Simulation summary

SG4 gives ordered YNiGe$_{0.5}$Si$_{0.5}$ (P$\bar{6}$m2, No. 187) a mean atomic volume of 17 Å³ per atom.

MACE-MPA-0 (machine-learned potential) predicts that CoPt$_4$Ni (P4/mmm, No. 123) (+0.75% uniaxial deformation along [100]) has a mean atomic volume of 14 Å³ per atom.

MACE-MPA-0 (machine-learned potential) predicts that V$_7$Cu (Im$\bar{3}$m, No. 229) has a bulk modulus B of 165 GPa.

HISS predicts that Be2SnZn2Te5 (Imm2) has a calculated minimum direct band gap of 1.594 eV.

SCAN predicts that tau-MnAl (P4/mmm) (-1.6% biaxial strain in the (110) plane) has a net magnetic moment μ of 1.3 μB per atom.

r²SCAN predicts that In$_4$Al$_2$P$_3$As$_3$ (P3m1, No. 156) (at 4 GPa) (remark: without LO-TO splitting) has a highest Γ-point phonon frequency of 470 1/cm.

PBE0 predicts that InSbSSe$_2$ (P3m1, No. 156) has a calculated electronic band gap of 1.4 eV.

GGA-PBEsol gives NiAl$_2$ (P$\bar{6}$2m, No. 189) (cell parameters taken from IrAl$_2$) a basal-plane resistivity due to electron-phonon scattering at 300 K of 22.09 μΩ cm, a phonon resistivity ρ$_{ph}$ parallel to c at T = 300 K of 25.70 μΩ cm, an electron-phonon coupling parameter of 0.497 and an electronic mean free path ℓ at 300 K of 7.276 nm.

HSE06+BSE predicts that wurtzite beryllium oxide (P6$_3$mc, No. 186) ((10$\bar{1}$0) in-plane biaxial strain of +1%) has a ground-state direct-exciton binding energy of 0.650 eV, a lowest optically allowed excitonic transition energy of 8.742 eV and a refractive index n at 589 nm with electron-hole interaction of 1.793. Measurements on unstrained BeO (bromellite (wurtzite type), P63mc) find a refractive index of 1.719 (at 589 nm). Measurements on unstrained BeO (wurtzite, P63mc) find an exciton binding energy of 175 meV.

HSE predicts that Ac$_2$SeSBr$_2$ (P$\bar{4}$m2, No. 115) (+1.5% biaxial strain in (001), no Poisson relaxation) has a calculated electronic band gap of 3.9 eV.

r²SCAN predicts that Hg2MgSTe2 (Cm) (remark: without LO-TO splitting) has a highest Γ-point phonon frequency of 340 1/cm.

GGA-PBEsol gives CsAg$_2$I$_3$ (Immm, No. 71) a bulk modulus B of 22 GPa.